Computed values

- isolated slab of 6 cation layers cleaved from bulk rutile GeO2 (P42/mnm) along the (101) plane, (2×1) cell, 6 H2O(ads)/46 Å² on each side: r2SCAN+rVV10 (remark: this method missed its lab check) surface energy (mean of both faces, relative to the crystal and free H2O at 0 K) -0.89 J/m², E_ads per H2O on the clean slab (negative if exothermic) -1.425 eV
- Co (space group P63/mmc, no. 194), crystal surface cut parallel to the (0 1 -1 10) plane, vicinal to (0001), no surface reconstruction: RPBE on rescaled PBEsol geometries (remark: not checked against measurements) surface energy 2.06 J/m²
- 5-cation-layer CeO2(111) slab (fluorite, Fm-3m) in vacuum, HCl adsorbed on both faces, 3 per 51 Å² on each: r2SCAN+rVV10 (remark: not checked against measurements) surface energy (mean of both faces, relative to the crystal and free HCl at 0 K) -0.11 J/m², ΔE with bulk fluorite (Fm-3m) and free HCl at 0 K as references -36.4 meV per cation, E_ads per HCl on the clean slab (negative if exothermic) -1.241 eV
- a free-standing (100) film of 7 cation layers cut from tetragonal (P42/nmc) Hf0.5Zr0.5O2, indexed on a 3.6 × 3.6 × 5.2 Å cell, Hf and Zr in alternate planes, bare: r2SCAN+rVV10 (remark: not checked against measurements; it may have no barrier to the lower form; only metastable) surface energy (mean of both faces) 1.92 J/m², E_rel with respect to the lowest minimum located for this film 45 meV per cation
- slab model of the orthorhombic Pbcn HfO2 (100) surface (free-standing, 6 cation layers), indexing cell 4.9 × 5.7 × 5.2 Å, biaxial strain: -1.5%, adsorbates: none: r2SCAN on r2SCAN+rVV10 geometries (remark: not checked against measurements; it may have no barrier to the lower form; only metastable) surface energy (mean of both faces, relative to the equally strained crystal) 2.25 J/m², excess energy over the strain-free bulk monoclinic polymorph (P21/c) 781.2 meV per cation, absolute difference in E_vac between the top and bottom surfaces 0.00 eV
- (110) slab in vacuum with 10 cation layers cleaved from bulk rock-salt AlN (space group Fm-3m), (2×2) cell, 2 H2O(ads)/46 Å² on each side: r2SCAN+rVV10 (remark: this method missed its lab check) surface energy (mean of both faces, relative to the crystal and free H2O at 0 K) 0.48 J/m², E_ads per H2O on the clean slab (negative if exothermic) -4.777 eV
- a free-standing (110) film of 4 cation layers cut from α-PbO2-type (Pbcn) TiO2, indexed on a 4.5 × 5.5 × 4.9 Å cell, with 2 H2O taken up on each face per 35 Å² cell: one-shot HSE06 on r2SCAN+rVV10 orbitals and geometries (remark: the same calculation in r2SCAN+rVV10 missed its lab check) surface energy (mean of both faces, relative to the crystal and free H2O at 0 K) -0.11 J/m², E_ads per H2O on the clean slab (negative if exothermic) -1.205 eV
- slab model of the antipolar orthorhombic Pbca ZrO2 (210) surface (free-standing, 8 cation layers), Miller indices referred to a 10.1 × 5.3 × 5.1 Å cell, 3 H2O adsorbed per 74 Å² surface cell on each side: one-shot HSE06 on r2SCAN+rVV10 orbitals and geometries (remark: the same calculation in r2SCAN+rVV10 missed its lab check) surface energy (mean of both faces, relative to the crystal and free H2O at 0 K) 0.43 J/m², E_ads per H2O on the clean slab (negative if exothermic) -1.658 eV